First-principles data

Task: estimate the MACE-MPA-0 (machine-learned potential) result for a neutral phosphorus monovacancy (next to 1 Al and 3 In) in ordered In0.25Al0.75P0.75As0.25 (R3m, rhombohedral) (pure-element reservoirs, 32-atom supercell).
Answer: E_form 1.70 eV

Q: What does DFT (PBEsol) give for the (001) surface of Ni4Cu4Zn (I4/mmm) (3.6 Å film)?
A: The electronic density of states near the Fermi level (within about 0.2 eV) is 1.495 states/eV per atom.

Task: estimate the MACE-MPA-0+D3(BJ) (machine-learned potential) result for Sb6Se6Te2S (Cm, monoclinic).
Answer: cell volume per atom 27.3 A^3/atom

Q: What does DFT (PBEsol) give for a neutral vanadium monovacancy in VZn3Ga3 (R-3m, rhombohedral) (28-atom supercell)?
A: The electronic density of states near the Fermi level (within about 0.4 eV) is 0.377 states/eV per atom.

Task: estimate the SG4 result for SrIrCoO6 (P312, trigonal).
Answer: cell volume per atom 13.0 A^3/atom

Q: What does DFT (PBEsol) give for the (100) surface of Hf5In2 (C2/m, monoclinic) (film thickness 18.9 Å)?
A: The electronic density of states near the Fermi level (within about 0.2 eV) is 1.009 states/eV per atom.

Task: estimate the HSE06 hybrid DFT result for a neutral tellurium monovacancy (site 1 of 4) in W2MoSe2Te4 (P3m1, trigonal) (36-atom supercell).
Answer: computed largest gap near EF 0.572 eV and computed gap between the highest occupied and lowest unoccupied levels 0.572 eV

Task: estimate the HSE06 hybrid DFT result for the (10-10) surface of Sc2Zr3N4 (P-3m1) (5.6 Å film).
Answer: electronic density of states near the Fermi level (within about 0.2 eV) 0.334 states/eV per atom

Task: estimate the HSE06 hybrid DFT result for Co2Pt4Ni3 (C2/m, monoclinic).
Answer: electronic density of states near the Fermi level (within about 0.2 eV) 0.333 states/eV per atom, spin polarisation of the electronic states near the Fermi level -27.10 % and highest spin magnetic moment among all atomic sites 2.324 Bohr magnetons

Task: estimate the r2SCAN+D3(BJ) result for a neutral Bi interstitial in Bi2SbSe3 (P-3m1) (36-atom cell, from the pure elements).
Answer: E_form 2.08 eV

Task: estimate the HSE06 hybrid DFT result for Nb3V3Mo6Si4 (P1, triclinic).
Answer: E_form -0.49 eV per atom

Task: estimate the HSE12s result for anti-ThCr2Si2-type La2BiO2.
Answer: electronic density of states near the Fermi level (within about 0.4 eV) 0.136 states/eV per atom